* gaseous Rh(NH2)2, name: diamidorhodium: ωB97M-V//ωB97X-D3(BJ) (remark: spin-contaminated) Rh 4d AO contribution to the ionized MO (vertical ionization) 59 %, Rh 5s AO contribution to the ionized MO (vertical ionization) 27 %, N 2p AO contribution to the ionized MO (vertical ionization) 11 %, rms radius of the hole orbital for vertical ionization 1.4 Å
* gaseous Rh(hfac)(CO)2, name: dicarbonyl(hexafluoroacetylacetonato)rhodium: ωB97M-V//ωB97X-D3(BJ) Rh 4d AO contribution to the ionized MO (vertical ionization) 81 %, Rh 5s AO contribution to the ionized MO (vertical ionization) 12 %, rms radius of the hole orbital for vertical ionization 1.2 Å
* gaseous RhCp(N2), name: (cyclopentadienyl)(dinitrogen)rhodium: ωB97M-V//ωB97X-D3(BJ) (remark: a ground state's spin is unsure) Rh 4d AO contribution to the ionized MO (vertical ionization) 42 %, C 2p AO contribution to the ionized MO (vertical ionization) 38 %, Rh 5s AO contribution to the ionized MO (vertical ionization) 13 %, rms radius of the hole orbital for vertical ionization 1.9 Å
* gaseous Rh(C2H4)2, name: bis(ethylene)rhodium: ωB97M-V//ωB97X-D3(BJ) Rh 4d AO contribution to the ionized MO (vertical ionization) 98 %, rms radius of the hole orbital for vertical ionization 1.0 Å